Calculated properties

At the HSE06 level, an O atom (bonded to 1 Zn at 1.86 Å and 2 Ga at 1.87 to 1.89 Å; 1.8 Å into the amorphous InGaZnO4 from the interface) in a stack of a-SiO2 on a-InGaZnO4 (model 2) (remark: one small model of the interface) shows a q_O (IAO, ground state) of -0.95 e. According to r²SCAN+rVV10//rev-vdW-DF2, the reaction C2H6* → C2H5* + H* on Si-terminated ZrSi2(021) (axes c < a < b) (remark: the same calculation in rev-vdW-DF2 missed its lab check; the barrier may be too low, as DFT didn't follow the whole path) has an E_TS − E_IS, with the adsorbed reactant as initial state of 1.25 eV and a TS energy vs. gas-phase reactant of 1.04 eV.